Computed values

r²SCAN predicts that CaGeI4 in Pmma (remark: or more) has a maximum directional electron effective mass of 50 mₑ.
r2SCAN+rVV10 gives Br5 In1 Sn2 in I4/mcm, #140 (remark: or more) a maximum directional electron effective mass of 50 mₑ.